At the r2SCAN meta-GGA level, Pt₅Cu₄Al (#123) shows a number of electrons in occupied 5d states per Pt atom of 9.2, a centroid of the occupied Pt 5d PDOS (E_F = 0) of -3.22 eV, a number of electrons in occupied 3d states per Cu atom of 9.7, a centroid of the occupied Cu 3d PDOS (E_F = 0) of -2.27 eV, a number of electrons in occupied 3p states per Al atom of 2.2 and a centroid of the occupied Al 3p PDOS (E_F = 0) of -5.10 eV.